First-principles data

| compound | symmetry | functional | remark | formation energy per atom [eV atom⁻¹] |
|---|---|---|---|---|
| Be$_2$HgZn$_3$Te$_6$ | P3m1 | MACE-MPA-0 (machine-learned potential) | - | -0.4 |
| Ti$_4$V$_2$CN$_5$ | P3m1 | DFT-LDA | doubtful: it includes the strain energy of another functional's geometry | -1.6 |
| NiGaAl | F$\bar{4}$3m | r2SCAN meta-GGA | - | -0.4 |
| KTl$_2$InBr$_4$ | P2/m | DFT (PBEsol) | - | -1.1 |
| Al$_2$TeSBr$_2$ | P$\bar{1}$ | optB88-vdW | - | -1.2 |
| Sc$_2$CoIn | P4/mmm | HSE06 hybrid DFT | - | -0.6 |
| PdPt$_3$S$_8$ | P$\bar{3}$m1 | HSE06+D3(BJ) | doubtful: it includes the strain energy of another functional's geometry | -0.4 |
| BaSrCdTeO6 | Cm | r2SCAN meta-GGA | - | -2.2 |
| Cd$_2$HgZn$_3$Te$_6$ | P3m1 | PET-OMat-S (machine-learned potential) | - | -0.4 |
| Ga$_5$PBi$_3$Sb | Imm2 | DFT-LDA | - | 0.0 |
| YH2S2Cl | P21/m | AM05 | - | -1.3 |
| Cu$_3$SbTe$_4$ | C2/m | DFT (PBEsol) | - | 0.0 |